{"formula": "La3Pt4", "sg": "R-3", "xc": "r2SCAN", "N(EF) with SOC [per eV per atom]": 0.50, "cohesive energy including spin-orbit coupling [eV per atom]": 5.77}
{"formula": "tetragonal AgAs2LiRa", "sg": "I-4m2, #119", "xc": "r2SCAN", "N(EF) with SOC [per eV per atom]": 0.08}
{"formula": "hexagonal P2PtTh2", "sg": "P6_3/mmc, #194", "xc": "r2SCAN", "N(EF) with SOC [per eV per atom]": 0.22}
{"formula": "orthorhombic FrHg", "sg": "Cmcm, #63", "xc": "r2SCAN", "N(EF) with SOC [per eV per atom]": 0.65}